DFT results

At the HSE06 ΔSCF on r2SCAN geometries level, an O atom (neighbours Zn at 1.92 Å (which has 5 O), In at 2.04 Å (6 O), In at 2.09 Å (6 O); 3.72 Å from the defect) at interstitial H (charge -1; as H on metal; nearest metals Zn at 1.7 Å, Zn at 1.8 Å, In at 2.6 Å, In at 2.9 Å and Ga at 3.0 Å) in amorphous In-Ga-Zn oxide (In:Ga:Zn = 5:1:6) (remark: not checked against measurements; a learned potential made the glass; usually not the lowest form at this charge; without the cell's charged background, about 0.2 eV higher per unit of positive charge) shows an O 1s XPS binding energy shift vs. the mean over O atoms in the defect-free film of -0.30 eV.

At the LAK ΔSCF on r2SCAN geometries level, an O atom (of a hydroxyl; neighbours Zn at 2.08 Å (which has 4 O), Ga at 2.13 Å (5 O), In at 2.18 Å (5 O); H at 0.974 Å; 0.97 Å from the defect) at interstitial H (charge +1; as a hydroxyl; nearest metals Zn at 2.5 Å, Ga at 2.5 Å, In at 2.6 Å, In at 3.4 Å and In at 3.4 Å) in InGaZnO4 in the amorphous state (remark: a learned potential made the glass; without the cell's charged background, about 0.2 eV higher per unit of positive charge) shows an O 1s XPS binding energy shift vs. the mean over O atoms in the defect-free film of 1.63 eV.

According to HSE06 ΔSCF on r2SCAN geometries, an O atom (neighbours Ga at 1.79 Å (which has 4 O), Zn at 1.93 Å (4 O), Zn at 1.99 Å (4 O); 3.57 Å from the defect) at an O vacancy holding one H (charge +1; as H on metal; the missing O was bonded to 1 In, 2 Ga and 1 Zn; nearest metals Ga at 1.8 Å, Zn at 1.9 Å, In at 2.6 Å, Ga at 2.9 Å and Ga at 3.3 Å) in a-InGaZnO (In:Ga:Zn = 1:3:6) (remark: not checked against measurements; a learned potential made the glass; includes a lasting rearrangement of the glass; without the cell's charged background, about 0.2 eV higher per unit of positive charge) has an O 1s XPS binding energy shift vs. the mean over O atoms in the defect-free film of -0.58 eV.

At the HSE06 ΔSCF on r2SCAN geometries level, an O atom (neighbours Ga at 1.77 Å (which has 3 O), Zn at 1.96 Å (4 O), Zn at 2.02 Å (4 O); 1.86 Å from the defect) at an O vacancy (charge +2; the missing O was bonded to 1 Ga and 2 Zn; nearest metals Zn at 2.0 Å, Ga at 2.0 Å, Zn at 2.5 Å, Zn at 3.2 Å and Ga at 3.2 Å) in amorphous gallium-zinc oxide (1:5 Ga:Zn) (remark: not checked against measurements; a learned potential made the glass; without the cell's charged background, about 0.2 eV higher per unit of positive charge) shows an O 1s XPS binding energy shift vs. the mean over O atoms in the defect-free film of 0.78 eV.